First-principles data

* non-crystalline Co₀.₅₇B₀.₃₄Fe₀.₀₉: r2SCAN (remark: a learned potential made the glass) gravimetric density 7.801 g/cm³, mean coordination 11.8, mean bond length ⟨d⟩ 2.332 angstrom, ΔE_form -0.0327 eV per atom
* Se₀.₄₈Te₀.₄₇Sb₀.₀₅ glass: r2SCAN with HSE06's shift (remark: a learned potential made the glass) refractive index at 1550 nm 4.239
* amorphous Ta55Hf45 oxide: r2SCAN with HSE06's shift (remark: a learned potential made the glass) theoretical Tauc gap energy ET 4.85 eV, refractive index at 633 nm 2.087
* C₀.₉B₀.₀₅N₀.₀₅ glass (density 3.408 g/cm³): r2SCAN+rVV10 (remark: a learned potential made the glass) elastic modulus 905 GPa, mean coordination 3.88, mean bond length ⟨d⟩ 1.527 angstrom, ΔE_form 0.557 eV per atom, pressure 19 GPa
* amorphous Si91Ti9 oxide: HSE06 (remark: a learned potential made the glass) theoretical gap with tail states 5.78 eV
* amorphous Ge11Te60S29: r2SCAN+rVV10 (remark: a learned potential made the glass) gravimetric density 4.756 g/cm³, elastic modulus 18.5 GPa, mean coordination 2.34, mean bond length ⟨d⟩ 2.563 angstrom, ΔE_form -0.00295 eV per atom
* Te₀.₄₂Ge₀.₂₉Si₀.₂₁Se₀.₀₈ glass: r2SCAN+rVV10 (remark: a learned potential made the glass) gravimetric density 4.653 g/cm³, elastic modulus 27.6 GPa, mean coordination 3.02, mean bond length ⟨d⟩ 2.547 angstrom, ΔE_form 0.0265 eV per atom
* B₀.₄₁N₀.₃₃C₀.₂₆ glass (density 2.477 g/cm³): r2SCAN+rVV10 (remark: a learned potential made the glass) elastic modulus 266 GPa, mean coordination 3.17, mean bond length ⟨d⟩ 1.485 angstrom, ΔE_form -0.387 eV per atom, pressure 2.6 GPa
* Al₀.₃₅Ta₀.₃₅La₀.₂Si₀.₁O₁.₉ glass: r2SCAN (remark: a learned potential made the glass) energy of formation per atom -3.183 eV per atom
* amorphous Zr60La40 oxide: r2SCAN+rVV10 (remark: a learned potential made the glass) gravimetric density 5.763 g/cm³, elastic modulus 106 GPa, average cation coordination number 6.49, mean bond length ⟨d⟩ 2.283 angstrom, ΔE_form -3.71 eV per atom
* hafnium aluminum oxynitride glass (Hf₀.₉₅Al₀.₀₅O₀.₇₉N₀.₇₉): r2SCAN (remark: a learned potential made the glass) static relative permittivity 23.5
* Mo-B-Si glass (40 at.% B and 10 at.% Si, balance Mo): r2SCAN (remark: a learned potential made the glass) gravimetric density 7.874 g/cm³, mean coordination 10.9, mean bond length ⟨d⟩ 2.531 angstrom, ΔE_form -0.118 eV per atom
* S₀.₅Ga₀.₂Ge₀.₁₆Se₀.₁₄ glass: r2SCAN+rVV10 (remark: a learned potential made the glass) gravimetric density 3.398 g/cm³, elastic modulus 27.3 GPa, mean coordination 2.90, mean bond length ⟨d⟩ 2.295 angstrom, ΔE_form -0.442 eV per atom
* Si₀.₅Al₀.₃₄Y₀.₁₆O₁.₇₅ glass: r2SCAN with HSE06's shift (remark: a learned potential made the glass) theoretical Tauc gap energy ET 6.52 eV, refractive index at 633 nm 1.615
* Ge₀.₅Se₀.₃₆S₀.₁₄ glass: r2SCAN+rVV10 (remark: a learned potential made the glass) gravimetric density 4.528 g/cm³, elastic modulus 31.9 GPa, mean coordination 3.00, mean bond length ⟨d⟩ 2.454 angstrom, ΔE_form -0.130 eV per atom
* Ta₀.₅Nb₀.₃₅La₀.₁₅O₂.₃₅ glass: r2SCAN with HSE06's shift (remark: a learned potential made the glass) theoretical Tauc gap energy ET 4.47 eV, refractive index at 633 nm 2.085